| compound | symmetry | functional | first-neighbor distance r(Sc–Pt) [angstrom] | first-neighbor distance r(Sc–Pd) [angstrom] |
|---|---|---|---|---|
| rhombohedral PdPt2Sc4 | No. 166 | r²SCAN | 2.76 | 2.84 |